compound & space group & theory & volumetric mass density [g/cm3] & mean nearest-neighbour (NN) spacing [Å] & a [Å] & b-axis lattice constant [Å] & unit-cell parameter c [Å] & shortest distance between niobium and a neighbouring atom [Å] & lab value \\
\hline
KNbO$_{3}$ (potassium niobate) & Amm2, orthorhombic & GGA-PBEsol & 4.659 & 2.077 & 3.963 & 5.682 & 5.698 & 1.886 & density 4.62 g/cm³ (distorted perovskite), a = 4.007 Å (perovskite, on the paper's own axes) \\